Task: estimate the r2SCAN+rVV10 result for a surface Pd atom (bonded to 9 Pd, and to Co of the adsorbate; 0.1 Å above the adsorbate-free surface's top heavy atom; one of 2 alike) beside the adsorbed product of the step CoCp(CO)2 → Co(C5H5)(CO)* + CO* on clean (111) surface of palladium (adsorption density 0.95 nm⁻²) (remark: may be in another magnetic state; the product may have lower forms).
Answer: smallest bond length d(Pd–Pd) 2.70 Å, upper end of the Pd–Pd bond-length range 2.81 Å and Pd(surface)-Co(adsorbate) bond distance 2.56 Å